Relaxed structures from a DFT study of the reaction I* + H* → HI(g) (recombinative desorption) at facing atoms of two dimer rows (Ge-I and Ge-H) on otherwise H-covered Ge(001)-2×1

They can include metastable forms and reference structures, such as a clean host or a free molecule. Learned potentials proposed many of the starting structures, and made any amorphous part.

A slab (Ge112H47I), relaxed in r2SCAN+rVV10 with the first 64 atoms held:
160
Lattice="16.001 0 0 0 16.001 0 0 0 25" pbc="T T F"
H 2 0.829 6
H 6 0.829 6
H 10.001 0.829 6
H 14.001 0.829 6
H 2 3.171 6
H 6 3.171 6
H 10.001 3.171 6
H 14.001 3.171 6
H 2 4.829 6
H 6 4.829 6
H 10.001 4.829 6
H 14.001 4.829 6
H 2 7.171 6
H 6 7.171 6
H 10.001 7.171 6
H 14.001 7.171 6
H 2 8.83 6
H 6 8.83 6
H 10.001 8.83 6
H 14.001 8.83 6
H 2 11.172 6
H 6 11.172 6
H 10.001 11.172 6
H 14.001 11.172 6
H 2 12.83 6
H 6 12.83 6
H 10.001 12.83 6
H 14.001 12.83 6
H 2 15.172 6
H 6 15.172 6
H 10.001 15.172 6
H 14.001 15.172 6
Ge 2 2 7
Ge 6 2 7
Ge 10.001 2 7
Ge 14.001 2 7
Ge 2 6 7
Ge 6 6 7
Ge 10.001 6 7
Ge 14.001 6 7
Ge 2 10.001 7
Ge 6 10.001 7
Ge 10.001 10.001 7
Ge 14.001 10.001 7
Ge 2 14.001 7
Ge 6 14.001 7
Ge 10.001 14.001 7
Ge 14.001 14.001 7
Ge 0 2 8.414
Ge 4 2 8.414
Ge 8.001 2 8.414
Ge 12.001 2 8.414
Ge 0 6 8.414
Ge 4 6 8.414
Ge 8.001 6 8.414
Ge 12.001 6 8.414
Ge 0 10.001 8.414
Ge 4 10.001 8.414
Ge 8.001 10.001 8.414
Ge 12.001 10.001 8.414
Ge 0 14.001 8.414
Ge 4 14.001 8.414
Ge 8.001 14.001 8.414
Ge 12.001 14.001 8.414
Ge 4.032 0 9.823
Ge 7.969 0 9.823
Ge 12.032 0 9.823
Ge 15.969 0 9.823
Ge 4.029 3.999 9.821
Ge 7.969 4.001 9.823
Ge 12.034 4 9.822
Ge 15.97 4 9.822
Ge 4.03 8 9.822
Ge 7.969 8.001 9.822
Ge 12.034 8 9.822
Ge 15.97 8.001 9.823
Ge 4.029 12.001 9.821
Ge 7.969 12.001 9.823
Ge 12.034 12.001 9.822
Ge 15.97 12.001 9.822
Ge 2 0 11.15
Ge 10.002 3.998 11.147
Ge 10.002 8.001 11.147
Ge 10.002 12.003 11.147
Ge 10 0 11.15
Ge 2 4.001 11.15
Ge 2 8 11.151
Ge 2 12 11.15
Ge 6 0 11.321
Ge 14.001 0 11.322
Ge 5.997 3.997 11.317
Ge 14.002 4 11.321
Ge 5.999 8 11.318
Ge 14.002 8.001 11.323
Ge 5.997 12.004 11.317
Ge 14.002 12.001 11.32
Ge 2 2 12.513
Ge 10 2.001 12.514
Ge 2.001 6 12.514
Ge 10.006 6.001 12.51
Ge 2.001 10 12.514
Ge 10.007 10 12.51
Ge 2 14.001 12.513
Ge 10 14.001 12.514
Ge 5.999 2 12.784
Ge 14.001 2 12.784
Ge 5.988 5.997 12.776
Ge 14.004 5.999 12.784
Ge 5.988 10.004 12.776
Ge 14.005 10.002 12.784
Ge 5.999 14.001 12.784
Ge 14.001 14.001 12.784
Ge 0.119 2.001 14.073
Ge 3.881 2 14.073
Ge 8.118 2.001 14.073
Ge 11.882 2.001 14.074
Ge 0.12 6.001 14.074
Ge 3.88 6.001 14.077
Ge 8.108 5.974 14.054
Ge 11.887 5.996 14.076
Ge 0.12 10 14.074
Ge 3.88 9.999 14.078
Ge 8.108 10.028 14.054
Ge 11.888 10.006 14.076
Ge 0.119 14.001 14.073
Ge 3.881 14 14.073
Ge 8.118 14.001 14.073
Ge 11.882 14 14.074
Ge 0.753 0 15.333
Ge 3.248 0 15.334
Ge 8.752 0 15.333
Ge 11.247 0 15.335
Ge 0.753 4 15.334
Ge 3.249 3.999 15.336
Ge 8.752 3.997 15.342
Ge 11.246 3.999 15.339
Ge 0.756 8 15.335
Ge 3.253 8 15.342
Ge 8.759 8.001 15.268
Ge 11.265 8.001 15.335
Ge 0.754 12.001 15.334
Ge 3.249 12.001 15.337
Ge 8.751 12.005 15.342
Ge 11.246 12.002 15.339
H 0.216 -0.001 16.775
H 3.784 0.001 16.775
H 8.216 0 16.775
H 11.783 0 16.776
H 0.216 3.999 16.776
H 3.785 4 16.777
H 8.206 4.008 16.778
H 11.783 4.001 16.78
H 0.215 8 16.774
H 3.787 8.001 16.782
H 11.744 8.001 16.794
H 0.216 12 16.776
H 3.787 12.002 16.777
H 8.205 11.993 16.777
H 11.783 12.002 16.78
I 7.802 8.002 17.644
